Simulation summary

| compound | symmetry | system | method | remark | result |
|---|---|---|---|---|---|
| hexagonal UTiB4 | P6/mmm | - | r²SCAN | - | energy given off in reacting with ice 2.65 eV per molecule |
| USeS | Pnma | species: ice, start: crystal | GGA-PBE | - | energy given off in reacting with ice 0.21 eV per molecule; mass that the first step takes up from ice 1.3 % |
| UCN | C2/m | - | r²SCAN | the crystal is unstable | energy given off in reacting with ice 3.58 eV per molecule |
| UBC | Cmcm | - | r²SCAN | - | energy given off in reacting with ice 2.44 eV per molecule |